First-principles data

Zn on Si's site near the interface of amorphous SiO2 on amorphous InGaZnO4, 0.8 Å into the amorphous SiO2 from interface 2, at a site bonded to 4 O
functional: HSE06
remark: one site in one model; a metastable level; includes a wider rearrangement of the stack; not converged with the cell's size; this method missed its lab check
transition level above valence band of amorphous InGaZnO4 (-1/-2): 1.64 eV
transition level below conduction band of amorphous InGaZnO4 (-1/-2): 0.98 eV
transition level above valence band of amorphous SiO2 (-1/-2): 2.75 eV
transition level below conduction band of amorphous SiO2 (-1/-2): 4.72 eV